Simulation summary

crystal, system, functional, remark, result
amorphous In-Ga-Zn-O (In:Ga:Zn = 1:1:2), "Zn atom (neighbours O at 1.97, 1.98 and 2.17 Å; H at 1.53 Å; nearest metal Zn at 2.83 Å; 1.53 Å from the defect) at interstitial H (charge -1; as H on metal; nearest metals Zn at 1.5 Å, In at 2.0 Å, In at 3.3 Å, Zn at 3.6 Å and In at 3.7 Å)", r²SCAN ΔSCF, "not checked against measurements; a learned potential made the glass; usually not the lowest form at this charge; includes a lasting rearrangement of the glass; without the cell's charged background, about 0.2 eV higher per unit of positive charge", "EB(Zn 2p) − ⟨EB(Zn 2p, defect-free film)⟩ 0.39 eV"
"a-InGaZnO4 (low density, 4.75 g/cc)", "Zn atom (neighbours O at 1.82, 2.00, 2.02 and 2.04 Å; nearest metal In at 2.77 Å), no defects, quench #5", HSE06 ΔSCF on r²SCAN geometries, not checked against measurements; a learned potential made the glass, "EB(Zn 2p) − ⟨EB(Zn 2p, defect-free film)⟩ 0.07 eV"
amorphous In-Ga-Zn-O (In:Ga:Zn = 2:1:1), "Zn atom (neighbours O at 1.89, 1.95, 1.97 and 2.02 Å; nearest metal In at 2.99 Å), no defects, quench #5", LAK ΔSCF on r²SCAN geometries, not checked against measurements; a learned potential made the glass, "EB(Zn 2p) − ⟨EB(Zn 2p, defect-free film)⟩ 0.15 eV"
amorphous In-Ga-Zn-O (In:Ga:Zn = 5:1:6), "Zn atom (with a share of the trapped electrons; neighbours O at 1.97, 2.01 and 2.03 Å; nearest metal In at 2.56 Å; 4.76 Å from the defect) at interstitial H (charge -1; as a hydroxyl; nearest metals In at 2.2 Å, Zn at 2.4 Å, Zn at 2.5 Å, In at 2.5 Å and In at 2.9 Å)", r²SCAN ΔSCF, "not checked against measurements; a learned potential made the glass; metals trap two of the electrons, and in HSE06 such forms are almost never as stable as charge +1; includes a lasting rearrangement of the glass; without the cell's charged background, about 0.2 eV higher per unit of positive charge", "EB(Zn 2p) − ⟨EB(Zn 2p, defect-free film)⟩ 0.10 eV"
a-SiO2-coated a-InGaZnO4, Zn atom (bonded to 4 O at 1.94 to 2.00 Å; 4.1 Å from the defect's centre; 3.1 Å into the amorphous InGaZnO4 from the interface) at a Ga vacancy with added H (charge -2; 2.9 Å into the amorphous InGaZnO4 from the interface) in a stack, r²SCAN ΔSCF on HSE06 geometries, atoms' shifts narrowly missed their lab check; one small model of the interface; includes a wider rearrangement of the stack, Zn 2p binding energy shift relative to the average inside the defect-free amorphous InGaZnO4 -0.45 eV
zincite (ZnO), "(Mg_{Zn} + H_{i}) complex, charge +1, atom: Zn with 4 O at 1.90 to 2.26 Å and 3 Zn at 2.73 to 2.74 Å, 2.1 Å from the defect", r²SCAN ΔSCF, "such values missed their lab check, which had only other elements", ΔEB(Zn 2p) relative to the perfect crystal 1.08 eV; initial-state contribution to the Zn 2p core-level shift relative to the perfect crystal 1.33 eV; final-state contribution to the Zn 2p core-level shift relative to the perfect crystal -0.25 eV
a-HfO2-coated a-InGaZn4O7, Zn atom (bonded to 4 O at 1.97 to 2.01 Å; 0.3 Å into the amorphous HfO2 from the interface) in a stack, PBEsol ΔSCF on HSE06 geometries, atoms' shifts narrowly missed their lab check; one small model of the interface; includes this model's interface dipole, "Zn 2p core-level shift with respect to the mean binding energy in the a-InGaZn4O7 interior -0.14 eV; Zn 2p BE shift due to initial-state effects, relative to the average BE inside the a-InGaZn4O7 layer -0.14 eV; ΔBE(Zn 2p) from final-state screening (vs. a-InGaZn4O7 interior average) 0.00 eV"
amorphous Ga-Zn-O with Ga:Zn = 1:1, "Zn atom (with a share of the trapped electrons; neighbours O at 1.98, 2.00 and 2.00 Å; nearest metal Ga at 2.33 Å; 4.2 Å from the defect) at interstitial H (charge -1; as a hydroxyl; nearest metals Zn at 2.3 Å, Ga at 2.3 Å, Ga at 2.5 Å, Ga at 3.2 Å and Zn at 3.3 Å)", HSE06 ΔSCF on r²SCAN geometries, "not checked against measurements; a learned potential made the glass; it may ionize in a larger cell; metals trap two of the electrons, and in HSE06 such forms are almost never as stable as charge +1; includes a lasting rearrangement of the glass; without the cell's charged background, about 0.2 eV higher per unit of positive charge", "EB(Zn 2p) − ⟨EB(Zn 2p, defect-free film)⟩ -0.71 eV"
amorphous In-Ga-Zn oxide (In:Ga:Zn = 3:1:1), "Zn atom (neighbours O at 1.97, 2.03, 2.07 and 2.19 Å; H at 1.86 Å; nearest metal Zn at 2.96 Å; 1.79 Å from the defect) at an O vacancy holding one H (charge +1; as H on metal; the missing O was bonded to 2 In and 2 Zn; nearest metals Zn at 1.8 Å, In at 2.2 Å, Zn at 2.6 Å, In at 3.1 Å and Ga at 3.1 Å)", r²SCAN ΔSCF, "not checked against measurements; a learned potential made the glass; without the cell's charged background, about 0.2 eV higher per unit of positive charge", "EB(Zn 2p) − ⟨EB(Zn 2p, defect-free film)⟩ 0.14 eV"
amorphous In-Ga-Zn-O (In:Ga:Zn = 1:1:4), "Zn atom (with a share of the trapped electrons; neighbours O at 1.97, 2.05 and 2.07 Å; nearest metal Zn at 2.50 Å; 1.58 Å from the defect) at an O vacancy holding one H (charge -1; as H on metal; the missing O was bonded to 4 Zn; nearest metals Zn at 1.1 Å, Zn at 1.6 Å, Zn at 2.2 Å, Zn at 3.2 Å and Zn at 3.3 Å)", LAK ΔSCF on r²SCAN geometries, "not checked against measurements; a learned potential made the glass; metals trap two of the electrons, and in HSE06 such forms are almost never as stable as charge +1; includes a lasting rearrangement of the glass; without the cell's charged background, about 0.2 eV higher per unit of positive charge", "EB(Zn 2p) − ⟨EB(Zn 2p, defect-free film)⟩ 0.04 eV"
amorphous In-Zn-O with In:Zn = 5:1, "Zn atom (neighbours O at 1.84, 1.88 and 1.97 Å; nearest metal In at 3.20 Å; 3.71 Å from the defect) at interstitial H (charge +1; as a hydroxyl; nearest metals In at 2.4 Å, In at 2.5 Å, In at 2.6 Å, In at 2.8 Å and In at 3.3 Å)", LAK ΔSCF on r²SCAN geometries, "not checked against measurements; a learned potential made the glass; without the cell's charged background, about 0.2 eV higher per unit of positive charge", "EB(Zn 2p) − ⟨EB(Zn 2p, defect-free film)⟩ 0.34 eV"
amorphous In-Ga-Zn oxide (In:Ga:Zn = 1:2:1), "Zn atom (with a share of the trapped electrons; neighbours O at 1.94, 1.96 and 2.12 Å; nearest metal In at 2.57 Å; 2.65 Å from the defect) at interstitial H (charge -1; as a hydroxyl; nearest metals Ga at 2.5 Å, Ga at 2.6 Å, Zn at 2.6 Å, In at 2.8 Å and Ga at 2.8 Å)", HSE06 ΔSCF on r²SCAN geometries, "not checked against measurements; a learned potential made the glass; it may ionize in a larger cell; metals trap two of the electrons, and in HSE06 such forms are almost never as stable as charge +1; without the cell's charged background, about 0.2 eV higher per unit of positive charge", "EB(Zn 2p) − ⟨EB(Zn 2p, defect-free film)⟩ -0.72 eV"